Calculated properties

Within transition-state theory on ωB97M-V//r²SCAN+rVV10, the reaction O-Cu(acac)* + H2 → O-CuH* + Hacac (co-reactant's ligand exchange; following O-H* + Cu(acac)2 → O-Cu(acac)* + Hacac; the grafted Cu is bonded to one O of the surface) on low-cristobalite SiO$_{2}$(101) with 4.9 single silanol groups per square nanometre (lateral cell area of 1.63 nm²) (remark: r2SCAN+rVV10 missed its lab check on barriers; the products lie above the transition state) is found to have a log10 r (r in s⁻¹ per free site), from the gas phase at 1 Torr and 100 °C of -13.9, a log10 r (r in s⁻¹ per free site), from the gas phase at 1 Torr and 200 °C of -10.3, a log10 r (r in s⁻¹ per free site), from the gas phase at 1 Torr and 300 °C of -7.9 and a log10 r (r in s⁻¹ per free site), from the gas phase at 1 Torr and 400 °C of -6.2.